DFT results

1. Pd2RhY3 (space group P4/mmm): r2SCAN permittivity at 633 nm (ε1) -5.4, permittivity at 633 nm (ε2) 9.3
2. AlCoTa4 (space group P4/mcc): r2SCAN permittivity at 633 nm (ε1) 3.2, permittivity at 633 nm (ε2) 26